Simulation summary

r2SCAN run on ThZn12 in I4/mmm, (001) surface finished: surface energy = 1.17 J/m²
r2SCAN+U run on clinopyroxene NaGe2VO6 finished: formation energy = -2.14 eV per atom